Calculated properties

r2SCAN+rVV10+SOC run on substrate-free 1L 1T-SnS2 containing an intralayer Co interstitial (remark: the same atoms are lower as another defect; such values missed their lab check) finished: transition level above valence band (0/-1) = 2.12 eV, transition level below conduction band (0/-1) = -0.16 eV, transition level relative to the vacuum level (0/-1) = -4.99 eV
r2SCAN+rVV10 + transition-state theory with a kT/h prefactor run on Si4O5N2 layer on Si(001), Si dangling bond (backed by three Si, a model of the Pb1 centre) near the interface, 1.0 Å into the Si from interface 2, total charge 0, reaction: Si-H + H2O → Si-OH + H2 (remark: one path at one site in one model; the bonds that change differ from those named; not checked against measurements) finished: log10 of the zero-point-corrected forward rate per second (at 125 °C) = -11.5, log10 of the zero-point-corrected forward rate per second (at 400 °C) = -1.3
r2SCAN+rVV10 run on substrate-free HfO2 film with a thickness of 5 cation layers, cut parallel to the (111) plane of the polar Pca21 crystal, clean slab at +3% equibiaxial strain, polar axis along [001] (remark: not checked against measurements) finished: energy of the equally strained crystal that it was cut from relative to the bulk monoclinic (P21/c) phase without strain = 112.7 meV per cation, vacuum level at the polarization's positive face minus that at its negative face = -0.81 eV
r2SCAN with half a core hole run on amorphous 2:2:1 indium-gallium-zinc oxide, mean spectrum of 8 random O atoms, quenched structure 4, no defects, broadening of 1 eV, energy axis shifted so the ZnO peak matches experiment (remark: not checked against measurements; a learned potential made the glass) finished: peak cross-section of the O K-edge absorption (1st of 3 peaks) = 0.95 Mb, peak cross-section of the O K-edge absorption (2nd of 3 peaks) = 0.90 Mb, peak cross-section of the O K-edge absorption (3rd of 3 peaks) = 0.83 Mb
LAK on r2SCAN geometries run on amorphous InGaZnO4, O atom (bonded to 2 In, 1 Ga and 1 Zn; 3.34 Å from the defect) at interstitial H (charge -1; as H on metal; nearest metals Ga at 1.6 Å, Zn at 1.7 Å, In at 2.9 Å, Zn at 3.0 Å and Zn at 3.5 Å) (remark: such values missed their lab check; a learned potential made the glass; usually not the lowest form at this charge; includes a lasting rearrangement of the glass) finished: quadrupole coupling C_Q of ¹⁷O = 1.25 MHz
PBEsol on HSE06 geometries run on sapphire (alumina), interstitial N, charge +1, spin 1, about C1 symmetry, nucleus: Al with 6 O at 1.79 to 1.99 Å, 2.4 Å from the atom with the most spin (remark: a lower, rearranged state exists; the ground state is unsure; the isotropic part lacks core polarization) finished: isotropic ²⁷Al hyperfine coupling a = 15.2 MHz, axial ²⁷Al hyperfine coupling b (A∥ = a + 2b) = 2.22 MHz
transition-state theory on rev-vdW-DF2//r2SCAN+rVV10 run on bare Cu(111), NH3 adsorbed on a full inhibitor layer of acetylacetone (enol) (bound by Hacac → C5H7O2* + ½ H2; 2.7 per nm²), 1.48 nm² cell, gas at 10 Pa (remark: r2SCAN+rVV10 missed its lab check on layers' densities and losses; includes a rearrangement of the surface) finished: log10 of the equilibrium fractional coverage by the intact molecule, ignoring reactions (250 °C) = -7.9
r2SCAN + harmonic transition-state theory run on silicon dangling bond back-bonded to one oxygen and two germanium atoms near the interface of HfO2/SiO2 on Si0.75Ge0.25(001) biaxially strained to match silicon, 0.4 Å into the Si0.75Ge0.25 from interface 4, the lower (001) face of Si0.75Ge0.25 against SiO2, total charge 0, reaction: Si-H → bare Si + H on a nearby anion (remark: one path at one site in one model; only H's modes are counted, with one too many at the saddle; no tunnelling; the same calculation in HSE06 missed its lab check) finished: kinetic isotope effect on the forward rate, hydrogen over deuterium (at 125 °C) = 1.3, kinetic isotope effect on the forward rate, hydrogen over deuterium (at 400 °C) = 1.2
HSE06 on r2SCAN geometries run on amorphous 4:2:3 indium-gallium-zinc oxide, 96 O atoms, melt-quench model no. 5, without defects (remark: such values missed their lab check; a learned potential made the glass) finished: mean size of the quadrupole coupling C_Q of ¹⁷O (over all) = 3.52 MHz, mean size of the quadrupole coupling C_Q of ¹⁷O (over the 42 bonded to 3 metals) = 4.79 MHz, mean size of the quadrupole coupling C_Q of ¹⁷O (over the 53 bonded to 4 metals) = 2.54 MHz
r2SCAN+rVV10 on rev-vdW-DF2 geometries run on Si(111), with one H on each top Si atom, ordered monolayer of the alkyne C20H38 (Si-H* + R-C≡CH → Si-CH=CHR*, R = octadecyl), 3.13 molecules per nm², 2 per cell (remark: this kind of calculation missed its lab check; such changes were mostly too negative) finished: change in work function on coating (the step in the vacuum level, with no band bending) = -0.88 eV
r2SCAN run on Mg-for-Si substitution at the (110) twin interface in MnP-type NiSi, solute swapped for a Si atom 1.9 Å from the plane of the boundary, one per 0.68 nm² of boundary area (remark: not checked against measurements) finished: segregation energy from a substitutional site in bulk NiSi (negative if bound) = -0.05 eV
B2GP-PLYP-D3(BJ)//ωB97X-D3(BJ) run on gaseous RhO(OH), name: hydroxooxorhodium (remark: not checked against measurements) finished: adiabatic electron affinity = 2.22 eV